DFT results

When an O atom (bonded to 1 In and 2 Ga; 2.46 Å from the defect) at interstitial H (charge -1; as H on metal; nearest metals Zn at 1.6 Å, Ga at 1.8 Å, Zn at 2.9 Å, Ga at 3.0 Å and Ga at 3.3 Å) in amorphous In-Ga-Zn-O (In:Ga:Zn = 1:1:2) is calculated with r2SCAN meta-GGA (remark: such values missed their lab check; a learned potential made the glass; usually not the lowest form at this charge; includes a lasting rearrangement of the glass), the ¹⁷O quadrupolar coupling constant C_Q is 6.48 MHz and the quadrupolar asymmetry parameter η_Q is 0.19.
When palladium diffusion by exchange with a vacancy in NiSi2 (nickel disilicide) (space group Fm-3m, #225) (on Si's site, paired with a vacancy of Si) is calculated with RPBE on r2SCAN geometries (remark: not checked against measurements; a lower, disordered structure isn't counted; may not be converged with the cell's size), the solute–vacancy binding energy (positive = attractive) is -0.29 eV.
When an O atom (in C3H9O4Si; bonded to O and Si) of the adsorbed product of the step O-SiHMe(OEt)* + O3 → O-SiH(OEt)(OOOMe)* (earlier: SiHMe(OEt)2 binds at O-H and loses OEt as EtOH) on hydroxylated α-cristobalite SiO2(101) (single silanols, 4.9 OH/nm²) (coverage 0.61 per nm²) is calculated with r2SCAN ΔSCF on r2SCAN+rVV10 geometries (remark: not checked against measurements; the product may have lower forms), the initial-state O 1s CLS vs O bonded to O in O3(g) is -1.61 eV.
When one O atom on free-standing graphene with a divacancy whose 4 rim atoms are replaced by O is calculated with rev-vdW-DF2 on r2SCAN+rVV10 geometries (remark: barely checked against measurements; a lower site may be missing), the energy required to remove the atom from its most stable site to the free-atom state is 3.72 eV, the deepest-site energy referenced to half the gas-phase O2 energy, negative if favorable is -0.66 eV and the energy of the deepest site relative to adsorption on the pristine sheet is -1.55 eV.
We ran r2SCAN meta-GGA on an O atom (neighbours Ga at 1.91 Å (which has 4 O), Zn at 2.01 Å (3 O), Zn at 2.01 Å (4 O), Zn at 2.01 Å (4 O); 2.94 Å from the defect) at an O vacancy holding one H (charge +1; as H on metal; the missing O was bonded to 1 Ga and 3 Zn; nearest metals Zn at 1.7 Å, Zn at 2.3 Å, Zn at 2.5 Å, Zn at 2.6 Å and Ga at 3.3 Å) in amorphous GaZnO_x (Ga/Zn = 1/2) (remark: such values missed their lab check; a learned potential made the glass; includes a lasting rearrangement of the glass) and found that its ¹⁷O quadrupolar coupling constant C_Q is 2.13 MHz and its quadrupolar asymmetry parameter η_Q is 0.75.
When interstitial B in rhombohedral Bi2Se3 (space group R-3m) is calculated with HSE06 hybrid DFT (remark: a lower state may be missing; a further charge may be stable; this method missed its lab check), the highest stable charge state is 3 e and the lowest stable charge state q is 0.00 e.
We ran RPBE on r2SCAN geometries on gallium diffusion by exchange with a vacancy in TiSi (titanium monosilicide) (space group Pnma, #62) (on Si's site, paired with a vacancy of Si, axes b < c < a) (remark: not checked against measurements) and found that its solute–vacancy binding energy (positive = attractive) is -0.02 eV.
When the reaction Ni(CH2CHCH2)(Cp)* → Ni(Cp)* + CH2CHCH2* on Al/Ni-terminated NiAl(110) precovered with 12.8 Al per nm² (0.94 nm² cell) is calculated with harmonic transition-state theory on RPBE//rev-vdW-DF2 (remark: the surface itself rearranges; the barrier may be far too high, as the path may not begin at the reactant's lowest pose; may be too fast, as any rise to the separated fragments isn't counted), the log10 k_fwd (s⁻¹) at 200 °C is -0.6, the log10 k_fwd (s⁻¹) at 300 °C is 1.8 and the log10 k_fwd (s⁻¹) at 400 °C is 3.6.
When the reaction Co(acac)3* → Co(CH3C(O)CHC(CH2)O)(acac)2* + H* on Si-terminated CoSi2(111) precovered with 6.1 H per nm² (1.49 nm² cell, acac: acetylacetonate) is calculated with harmonic transition-state theory on rev-vdW-DF2 (remark: this method missed its lab check on clean surfaces' barriers; may be too fast, as any rise to the separated fragments isn't counted), the log10 k_fwd (s⁻¹) at 200 °C is 6.3, the log10 k_fwd (s⁻¹) at 300 °C is 7.9 and the log10 k_fwd (s⁻¹) at 400 °C is 8.9.
We ran r2SCAN+rVV10 on aniline adsorbed on bare tetragonal W2N(001), of the β-Mo2N type (coverage 0.68 per nm², intact) (remark: the surface is metastable, as it has a lower form) and found that its adsorbate charge state from Bader charge analysis (net charge, electron gain negative) is -0.98 e and its adsorbate-induced work-function shift, Δφ is -0.31 eV.
When interstitial-type O defect near the boundary of non-crystalline ZrO2 on non-crystalline Al2O3 (2.6 Å into the amorphous Al2O3 from interface 2, bonded to 2 Al + 1 O at charge +2, bonded to 3 Al at charge -2, Fermi level at the VBM of amorphous ZrO2, against O2 molecules) is calculated with HISS (remark: one site in one model; the defect moves or rebonds away from this site; not converged with the cell's size; its depth differs with its charge; not checked against measurements), the E_f (q = -2) is 6.05 eV.
When molybdenum substituting for tin in tetragonal rutile tin dioxide (net spin 0 μB at charge +2 and 1 μB at charge +1) is calculated with HSE06 hybrid DFT (remark: such energies were too low in their lab check), the E_em^vert (e⁻ capture, initial q = +2) is 0.76 eV, the vertical photoionisation energy for electron release from charge state +1 is 2.50 eV, the photon energy of vertical emission on hole capture at charge +1, if radiative is 0.36 eV and the vertical photoionization energy for hole emission from charge state +2 is 2.10 eV.
We ran rev-vdW-DF2 on an ordered monolayer of the amine C18H39N (R-NH2 → RNH2*, R = octadecyl) on bare WC(0001), ending in W (3.9 molecules per nm², 2 per cell) and found that its number of gauche defects in the tails is 0 per cell, its number of adsorbate–surface bonds averaged over the molecules is 1 per molecule and its average length of the bonds between the molecule's nitrogen and surface tungsten is 2.33 angstrom.
We ran r2SCAN meta-GGA on the Si-H pair (Si on Mo's site and interstitial H) in Mo (space group Im-3m) (108-site supercell, 2.89 Å apart, sharing 2 host neighbours, H beside 4 Mo) and found that its excess relaxation volume of the pair over the two separated defects combined is 0.1 Å3, its largest displacement among the host lattice atoms is 0.08 angstrom, its q_Bader(Si) is -0.54 e, its shortest silicon-molybdenum distance is 2.71 angstrom, its displacement of Si from the ideal lattice site is 0.05 angstrom and its q_Bader(H) is -0.52 e.
We ran r2SCAN meta-GGA on InGaZnO4 (R3m) with [Sr_Zn] = 7.7×10²⁰ cm⁻³ (6.25% of all Zn sites) (crystal with Ga and Zn in separate layers, periodic array of neutral dopants, at the undoped r2SCAN lattice, site symmetry m, no spin-orbit coupling) (remark: not checked against measurements) and found that its calculated undoped host band gap is 1.746 eV and its calculated eigenvalue gap between occupied and empty bands of the doped system on the k-mesh used is 1.830 eV.
We ran r2SCAN+rVV10 on the reaction Al-N-H* + SiH2Cl2 → Al-N-SiH2Cl* + HCl (next cycle's ligand exchange; following N-H* + AlMe3 → N-AlMe2* + CH4 and then N-AlMe2* + NH3 → N-AlMe(NH2)* + CH4 and then N-AlMe(NH2)* + NH3 → N-Al(NH2)2* + CH4; the grafted Al is bonded to one N and two NH2 of the surface) on NH2/NH-terminated β-Si3N4(0001) (6.0 and 6.0 nm⁻², respectively) (1.50 nm² cell) and found that its saddle-point distance R(Si···N) of the bond formed in the reaction is 1.73 angstrom, its TS bond length of the scissile N-H bond is 1.61 angstrom and its TS bond length of the scissile Si-Cl bond is 2.99 angstrom.
When subsurface interstitial S under the Rh(110) surface (1.6 S atoms/nm², most stable site 2.15 to 4.3 Å deep) is calculated with rev-vdW-DF2 (remark: metastable, as a structure with a displaced host atom lies lower), the largest atomic displacement in the host lattice is 0.37 angstrom and the host deformation energy is 2.58 eV.
We ran r2SCAN+rVV10 on a supported 6-atom Ni cluster on hydroxylated m-HfO2(-111) bearing 2.3 terminal and 2.3 bridging OH groups per square nanometre (lowest flat-lying form) and found that its d_min(Ni-Ni) in the cluster is 2.26 angstrom, its shortest distance to a surface O atom is 1.92 angstrom, its net atomic charge summed over the cluster, Bader method is 0.57 e, its Hirshfeld net spin population N↑ − N↓ of the cluster is 4.2 μB and its adhesion energy relative to the free cluster frozen in its supported geometry (positive = bound) is 6.20 eV.
When arsenic in an interstitial position in wurtzite gallium nitride (space group P6_3mc, #186) (charge +3) is calculated with HSE06 hybrid DFT, the distance between As and its nearest Ga neighbour is 2.45 angstrom, the As–Ga stretching force constant for the nearest Ga atom is 9.6 eV/Å², the separation of arsenic from its 2nd nearest neighbouring gallium atom is 2.50 angstrom, the radial As–Ga force constant k_r (2nd closest neighbouring Ga atom) is 8.2 eV/Å², the As–Ga distance (3rd nearest Ga atom) is 2.53 angstrom and the k_stretch(As–Ga) for the 3rd nearest Ga is 9.0 eV/Å².
When ZrO2 + 3.12 at.% Ba + 3.12 at.% W (cation basis), orthorhombic Pbca, antipolar (stress-free, one quasi-random Zr30BaWO64 cell) is calculated with r2SCAN+rVV10 (remark: not checked against measurements), the shortest axis of the pseudocubic unit cell is 5.052 angstrom, the intermediate pseudocubic lattice constant is 5.103 angstrom and the largest of the three pseudocubic cell lengths is 5.274 angstrom.
When an O vacancy with 2 N in place of 2 O beside it near the interface of Al2O3 on As-terminated In0.5Ga0.5As(001) (1.0 Å into the amorphous Al2O3 from interface 1, the upper As-terminated (001) face of In0.5Ga0.5As against Al2O3) is calculated with HSE06 hybrid DFT (remark: one site in one model; one charge is only metastable; the glass itself may hold the carrier; includes a wider rearrangement of the stack; its depth differs with its charge; this method missed its lab check), the (0/-2) charge transition level above the VBM of In0.5Ga0.5As is 1.16 eV.
When RuCp2 adsorbed on bare TaC(100) (coverage 0.78 per nm², intact) is calculated with rev-vdW-DF2 (remark: partly dissociated, with a bond stretched by over 18%), the d_min(Ru_ads-C_surf) is 2.02 angstrom.
We ran DD-RSH-CAM on platinum in an interstitial position in In3AlAs4 (space group P-43m, #215) (an ordered alloy) (remark: a lower state may be missing; this method missed its lab check) and found that its highest stable charge state is 1 e and its lowest stable charge state q is 0.00 e.
When the reaction BH3(g) + Cl* → BH2* + HCl(g) (exchange with a surface group; the two bonds swap partners) at a surface Sn atom next to Ge on Ge(001) surface with a 2×1 surface unit cell and Cl termination (2.56 nm² cell) is calculated with ωB97M-V//r2SCAN+rVV10 (remark: not checked against measurements), the adsorption energy before reaction, E(adsorbed) − E(separated) is -0.47 eV and the ΔE_rxn from the separated reactants to the separated products is 0.38 eV.